First-principles data

Within r²SCAN, an In atom (bonded to 6 O; 3.49 Å from the defect) at interstitial H (charge -1; as H on metal; nearest metals Ga at 1.8 Å, In at 1.9 Å, Ga at 2.6 Å, In at 2.8 Å and Zn at 3.5 Å) in amorphous InGaZnO4 (cooled at 3 K/ps) (remark: not checked against measurements; a learned potential made the glass; usually not the lowest form at this charge; includes a lasting rearrangement of the glass; without the cell's charged background, about 0.2 eV higher per unit of positive charge; with the core hole its sign may differ) is found to have an initial-state In 1s binding-energy shift (relative to its element's mean in the defect-free film) of -0.36 eV and an initial-state In 1s binding-energy shift (relative to the same atom without the defect) of 0.08 eV.

An O atom (neighbours Ga at 1.83 Å (which has 5 O), Ga at 1.92 Å (5 O), In at 2.27 Å (6 O), In at 2.50 Å (6 O)) in a-InGaZnO (In:Ga:Zn = 1:2:1) (non-defective cell, melt-quench realization 7, spectrum broadened by 1 eV, photon energies calibrated using the experimental ZnO peak) was studied in r²SCAN with half a core hole (remark: not checked against measurements; a learned potential made the glass), where its peak cross-section of the O K-edge absorption (1st of 4 peaks) equals 1.10 Mb, its peak cross-section of the O K-edge absorption (2nd of 4 peaks) equals 0.77 Mb, its peak cross-section of the O K-edge absorption (3rd of 4 peaks) equals 0.93 Mb and its peak cross-section of the O K-edge absorption (4th of 4 peaks) equals 0.93 Mb.

the second intermediate in the aqueous cleavage of the Si-N bond of Si(NH2)2(OH)-NHSiH3 (a cluster model of silicon nitride) by HF (2 further explicit waters, etchant at 1 mol/L, associative path; at this point: adduct) was studied in B3LYP-D4/C-PCM, where its Si-N distance (bond to the leaving group) equals 1.731 Å.

The N–Zr complex (N_i–Zr_Hf) in baddeleyite-type hafnia (q = -1, 3-fold coordinated O site, host O–Hf bond lengths 2.04–2.14 Å) was studied in r²SCAN (remark: such values missed their lab check, which had only other elements), where its initial-state Hf 4f binding-energy shift from the perfect crystal (one atom 2.5 Å from the defect's centre) equals -0.22 eV, its initial-state Hf 4f binding-energy shift from the perfect crystal (one atom 2.6 Å from the defect's centre) equals -0.30 eV, its initial-state Hf 4f binding-energy shift from the perfect crystal (one atom 3.0 Å from the defect's centre) equals -0.14 eV and its initial-state Hf 4f binding-energy shift from the perfect crystal (one atom 4.3 Å from the defect's centre) equals -0.30 eV.

Within optB88-vdW//rev-vdW-DF2, SiH3Cl* → SiH2Cl* + H* over Si-terminated tetragonal MoSi2(112) in the presence of 4.0 PF3 per nm² (A = 1.24 nm²) (remark: the same calculation in rev-vdW-DF2 missed its lab check on clean surfaces' barriers; the layer has a lower arrangement that the search missed; the search may have missed a lower arrangement of the layer) is found to have an energy of the transition state relative to the gas-phase reactant of -0.03 eV and an energy of the transition state less that on the clean surface, both relative to the gas of -0.05 eV.

Within GGA-PBEsol, t-ZrO2:Y (P42/nmc) with 12.5% Y on the cation sublattice and 3.12% charge-compensating V_O on the O sublattice (Zr28Y4O62 SQS supercell, one configuration, matched to the polar phase's (111) plane at -2% biaxial strain, own lowest-energy orientation) (remark: not checked against measurements) is found to have a calculated band gap (counting any defect levels) of 3.89 eV.

the reaction AlH3(N(CH3)3)* → AlH3* + N(CH3)3* on Al/Ni-terminated NiAl(110) precovered with 3.0 (EtCp) per nm² (A = 1.64 nm²) was studied in optB88-vdW//rev-vdW-DF2 (remark: the same calculation in rev-vdW-DF2 missed its lab check on clean surfaces' barriers; the layer rearranges into a higher form than its reference, and a lower one may exist; any barrier to entering the layer is left out; only an estimate, as no saddle converged), where its energy of the transition state relative to the gas-phase reactant equals -0.41 eV.

the reaction Rh(MeCp)* → Rh* + (MeCp)* on Rh(100) was studied in harmonic transition-state theory on RPBE//rev-vdW-DF2 (remark: a ligand is bound by another atom than usual; an adsorbate's ring lies on the surface, and has nearly left its metal), where its log10 of the forward rate constant in s⁻¹ (200 °C) equals 11.1, its log10 of the forward rate constant in s⁻¹ (300 °C) equals 11.4 and its log10 of the forward rate constant in s⁻¹ (400 °C) equals 11.6.